Simulation summary

When a Zn atom (bonded to 4 O at 1.91 to 2.06 Å) in InGaZnO4 (amorphous, quench rate = 270 K/ps) (defect-free, quenched sample 8) is calculated with LAK on r²SCAN geometries (remark: such values missed their lab check; a learned potential made the glass), the quadrupole coupling C_Q of ⁶⁷Zn is -23.2 MHz.